{"compound": "amorphous In-Ga oxide (In:Ga = 1:2)", "system": "O atom (bonded to 2 In and 2 Ga; 2.91 Å from the defect) at an O vacancy holding one H (charge -1; as H on metal; the missing O was bonded to 2 In and 2 Ga; nearest metals Ga at 1.9 Å, Ga at 2.4 Å, In at 2.5 Å, In at 2.6 Å and In at 2.7 Å)", "method": "r2SCAN", "remark": "not checked against measurements; a learned potential made the glass; metals trap two of the electrons, and in HSE06 such forms are almost never as stable as charge +1; without the cell's charged background, about 0.2 eV higher per unit of positive charge; with the core hole its sign may differ", "initial-state O 1s core-level binding energy shift relative to the O average in the defect-free film [eV]": 0.15, "O 1s binding energy shift in the initial-state approximation, relative to the same atom without the defect [eV]": -0.01}
{"compound": "amorphous-phase In2O3", "system": "O atom (bonded to 4 In; 3.36 Å from the defect) at an O vacancy holding one H (charge +1; as H on metal; the missing O was bonded to 3 In; nearest metals In at 2.0 Å, In at 2.2 Å, In at 2.5 Å, In at 3.2 Å and In at 3.7 Å)", "method": "r2SCAN", "remark": "not checked against measurements; a learned potential made the glass; without the cell's charged background, about 0.2 eV higher per unit of positive charge; with the core hole its sign may differ", "initial-state O 1s core-level binding energy shift relative to the O average in the defect-free film [eV]": 0.11, "O 1s binding energy shift in the initial-state approximation, relative to the same atom without the defect [eV]": 0.04}
{"compound": "low-density amorphous InGaZnO4 (5.53 g/cm³)", "system": "O atom (bonded to 1 In, 1 Ga and 2 Zn; 3.15 Å from the defect) at an O vacancy holding one H (charge -1; as H on metal; the missing O was bonded to 2 In and 1 Ga; nearest metals In at 1.9 Å, Ga at 1.9 Å, In at 2.1 Å, Zn at 3.9 Å and Zn at 3.9 Å)", "method": "r2SCAN", "remark": "not checked against measurements; a learned potential made the glass; metals trap two of the electrons, and in HSE06 such forms are almost never as stable as charge +1; without the cell's charged background, about 0.2 eV higher per unit of positive charge; with the core hole its sign may differ", "initial-state O 1s core-level binding energy shift relative to the O average in the defect-free film [eV]": 0.08, "O 1s binding energy shift in the initial-state approximation, relative to the same atom without the defect [eV]": -0.19}
{"compound": "a-InGaZnO (In:Ga:Zn = 2:3:1)", "system": "O atom (bonded to 3 Ga; 3.04 Å from the defect) at an O vacancy (charge 0; the missing O was bonded to 1 In and 2 Ga; nearest metals Ga at 1.5 Å, Ga at 1.5 Å, In at 2.3 Å, Ga at 2.7 Å and Ga at 3.5 Å)", "method": "r2SCAN", "remark": "not checked against measurements; a learned potential made the glass; with the core hole its sign may differ", "initial-state O 1s core-level binding energy shift relative to the O average in the defect-free film [eV]": 0.56, "O 1s binding energy shift in the initial-state approximation, relative to the same atom without the defect [eV]": -0.29}
{"compound": "amorphous In-Ga-Zn oxide (In:Ga:Zn = 5:1:6)", "system": "O atom (bonded to 3 In and 1 Ga; 3.31 Å from the defect) at an O vacancy (charge 0; the missing O was bonded to 2 In and 2 Zn; nearest metals In at 1.6 Å, Zn at 1.8 Å, Zn at 2.1 Å, In at 2.3 Å and Ga at 3.7 Å)", "method": "r2SCAN", "remark": "not checked against measurements; a learned potential made the glass; with the core hole its sign may differ", "initial-state O 1s core-level binding energy shift relative to the O average in the defect-free film [eV]": 0.69, "O 1s binding energy shift in the initial-state approximation, relative to the same atom without the defect [eV]": 0.25}
{"compound": "amorphous indium zinc oxide with an atomic In:Zn ratio of 1:5", "system": "O atom (bonded to 4 Zn; 2.97 Å from the defect) at an O vacancy (charge +2; the missing O was bonded to 3 In and 2 Zn; nearest metals In at 2.5 Å, In at 2.5 Å, Zn at 2.5 Å, In at 2.6 Å and Zn at 2.7 Å)", "method": "r2SCAN", "remark": "not checked against measurements; a learned potential made the glass; without the cell's charged background, about 0.2 eV higher per unit of positive charge; with the core hole its sign may differ", "initial-state O 1s core-level binding energy shift relative to the O average in the defect-free film [eV]": -0.01, "O 1s binding energy shift in the initial-state approximation, relative to the same atom without the defect [eV]": 0.50}
{"compound": "amorphous In-Ga-Zn oxide (In:Ga:Zn = 1:4:1)", "system": "O atom (bonded to 3 Ga; 3.65 Å from the defect) at interstitial H (charge -1; as a hydroxyl; nearest metals Ga at 2.4 Å, Zn at 2.6 Å, In at 2.8 Å, In at 2.9 Å and Ga at 3.2 Å)", "method": "r2SCAN", "remark": "not checked against measurements; a learned potential made the glass; metals trap two of the electrons, and in HSE06 such forms are almost never as stable as charge +1; without the cell's charged background, about 0.2 eV higher per unit of positive charge; with the core hole its sign may differ", "initial-state O 1s core-level binding energy shift relative to the O average in the defect-free film [eV]": -0.10, "O 1s binding energy shift in the initial-state approximation, relative to the same atom without the defect [eV]": 0.21}
{"compound": "a-InGaZnO (In:Ga:Zn = 4:2:3)", "system": "O atom (bonded to 3 In and 1 Zn; 3.28 Å from the defect) at an O vacancy holding two H (charge +2; as one H on metal and a hydroxyl; the missing O was bonded to 4 In; nearest metals In at 2.1 Å, In at 2.3 Å, In at 2.6 Å, In at 2.6 Å and In at 3.3 Å)", "method": "r2SCAN", "remark": "not checked against measurements; a learned potential made the glass; without the cell's charged background, about 0.2 eV higher per unit of positive charge; with the core hole its sign may differ", "initial-state O 1s core-level binding energy shift relative to the O average in the defect-free film [eV]": -0.17, "O 1s binding energy shift in the initial-state approximation, relative to the same atom without the defect [eV]": 0.10}